First-principles data

According to r2SCAN molecular dynamics, one impact of a neutral 8 eV He atom on bare W(100) (incident along the normal, on a line that passes 1.45 Å from W at the top and 1.35 Å from W 1.5 Å below the top, slab at 0 K) (remark: one trajectory, not a mean) has an E_kin of the remaining atoms at the final time step (177 fs) of 1.41 eV, a rise in the system's potential energy when the run ends at 177 fs of 1.85 eV and an energy dissipated by the damping representing the surrounding solid by the end of the 177 fs run of 0.40 eV.